gas-phase dissociation InHEt2 → InEt2 + H
functional: r²SCAN-D4//ωB97X-D3(BJ)
remark: not checked against measurements
D_0: 2.84 eV

the gas-phase reaction BH2Me → BH + CH4
functional: PBE0-D3(BJ)
remark: not checked against measurements
reaction enthalpy at 298 K: 373.5 kJ/mol
entropy of reaction at 298 K and 1 bar: 110 J/(mol K)

bridged organosilica glass (SiCOH) with 25% CH₂ and 75% O bridges (simulated as Si₃₂C₁₆O₄₈H₃₂), reaction Si-O + H2 → Si-H + H-O of one molecule with one Si-O bond, at one 1.63 Å bond picked for a low transition state, with the attacked Si bonded to 3 O and 1 C, and the leaving O to 2 Si at an angle of 138° to the bond
functional: r²SCAN+rVV10
remark: this method missed its lab check on reaction energies; the glass is a bond-switching model
reaction energy ΔE referenced to the isolated molecule and the bare glass, negative if favorable: 1.09 eV

glassy InGaZnO₄, In atom (bonded to 5 O; 3.93 Å from the defect) at an O vacancy (charge 0; the missing O was bonded to 1 In, 1 Ga and 2 Zn; nearest metals In at 1.7 Å, Ga at 1.7 Å, Zn at 2.4 Å, Zn at 2.8 Å and In at 3.6 Å)
functional: HSE06 on r²SCAN geometries
remark: such values missed their lab check, which had only other elements; a learned potential made the glass; the sign means little, as η is near 1
¹¹⁵In quadrupole coupling C_Q (eQV_zz/h): 171 MHz

HfO2, recoiling O atom, monoclinic baddeleyite structure, axes a < b < c, β = 99°, bonded to 4 Hf, 192-atom cell at 0 K, kicked along [0.99 -1 -0.94], 71° from pointing at a bonded neighbour, on a line that passes 0.1 Å from the O atom 3.6 Å ahead, one trajectory after a recoil of 14.3 eV
functional: r²SCAN molecular dynamics
remark: may be off, as a trajectory didn't conserve energy well
E_pot(t = 2.58 fs) − E_pot(perfect crystal): 0.56 eV
E_pot(t = 4.34 fs) − E_pot(perfect crystal): 1.31 eV
E_pot(t = 6.15 fs) − E_pot(perfect crystal): 2.21 eV
E_pot(t = 9.01 fs) − E_pot(perfect crystal): 3.79 eV
E_pot(t = 13.26 fs) − E_pot(perfect crystal): 6.22 eV
E_pot(t = 18.42 fs) − E_pot(perfect crystal): 8.59 eV

clean Si(001)-2x1 with its in-plane lattice constant changed by +3.0%, reaction C (adatom) + Si (top layer) → C (top layer) + Si (adatom) (an adatom's exchange into the top layer), 2.51 nm² cell
functional: rev-vdW-DF2//r²SCAN+rVV10
remark: not checked against measurements; a bare dimer is flat rather than buckled in some state; on this stretched face a flat dimer may be lower
reaction energy (negative = exothermic): -0.23 eV
reaction energy to the product at the most stable site found: -0.28 eV

WSi₂(s) formation via WF₆(g) + 10 SiH₃Cl(g) → WSi₂(s) + 5 SiCl₂(g) + 3 SiF₂(g) + 15 H₂(g)
functional: ωB97M(2) with measured sublimation enthalpies and rev-vdW-DF2's formation energy of the solid
remark: the same calculation in ωB97M-V missed its lab check
enthalpy change of the reaction at 298 K: 4.83 eV

beta-trisilicon tetranitride, oxygen at an interstitial site adjacent to an aluminum-for-silicon substitution, charge -1
functional: r2SCAN meta-GGA
remark: such values missed their lab check
N 1s initial-state CLS (binding-energy scale, perfect-crystal reference) of one atom at a distance of 1.5 Å from the defect centre: 1.13 eV
initial-state chemical shift of the N 1s binding energy with respect to the defect-free host, averaged over 2 atoms located 2.1 Å from the center of the defect: -1.63 eV
initial-state chemical shift of the Si 2p binding energy with respect to the defect-free host, averaged over 2 atoms located 2.7 Å from the center of the defect: -0.37 eV
N 1s initial-state CLS (binding-energy scale, perfect-crystal reference) of one atom at a distance of 2.7 Å from the defect centre: -1.35 eV
N 1s initial-state CLS (binding-energy scale, perfect-crystal reference) of one atom at a distance of 2.9 Å from the defect centre: -0.50 eV
Si 2p initial-state CLS (binding-energy scale, perfect-crystal reference) of one atom at a distance of 2.9 Å from the defect centre: -0.79 eV